Computed values

Cu5Rh (R32), (10-10) surface plane, 5.1 Å thick film by r2SCAN+SOC (remark: doubtful: it includes the strain energy of another functional's geometry) => surface energy 1.9 J/m²
WAs (I41md), (110) surface plane, 5.9 Å thick film by MACE-MPA-0 (machine-learned potential) => surface energy 1.1 J/m²
CaRh2Ge2 (I4/mmm), (100) surface, 4.1 Å film by DFT-PBEsol => surface energy 1.6 J/m²
CaPb2Te3 (Immm), (010) surface, 16.0 Å film by SevenNet-0 (machine-learned potential) => surface energy 0.2 J/m²